DFT results

Crystal  Symmetry  System  Functional  Formation energy [eV per atom]  experimental value
hexagonal Ga2S3  -  -  r2SCAN meta-GGA  -0.81  Ga2S3 (Cc): formation enthalpy -122.8 kcal/mol, or -1.065 eV/atom (298 K)
orthorhombic Ba3Nb16O23  No. 65  -  r2SCAN meta-GGA  -2.63  -
Ca3Ga2N4  C2/c  -  r2SCAN meta-GGA  -0.93  -
Ga0.733Mo0.267As  F-43m  random alloy  r2SCAN meta-GGA  -0.13  -
triclinic CaFe2(P2O7)2  No. 2  -  r2SCAN+U  -2.48  -
Sr2Ga  I4/mmm  -  r2SCAN+rVV10  -0.31  -
TiAl1−xGax (x = 0.75)  No. 123  random mixed crystal  r2SCAN meta-GGA  -0.51  -
AgIn2AsSe2  I-4m2  -  r2SCAN+rVV10  -0.44  -
monoclinic Sc6GeS5  No. 12  -  r2SCAN meta-GGA  -1.94  -
rhombohedral Tl2PuBrCl4  No. 166  -  r2SCAN+rVV10  -1.76  -
SrCaRhSi  R3m  -  r2SCAN+rVV10  -0.59  -
AgAlxSc1−xO2 (x = 0.233)  No. 166  random mixed crystal  r2SCAN meta-GGA  -2.40  -
FexAl1−xF3 (x = 0.75)  No. 167  random mixed crystal  r2SCAN+U  -2.94  -
hexagonal EuIn2P2  No. 194  -  r2SCAN+rVV10  -0.80  -
monoclinic CoCrSe4  No. 10  -  r2SCAN+rVV10  -0.45  -
Rh3Te2  Cmcm  -  r2SCAN meta-GGA  -0.28  -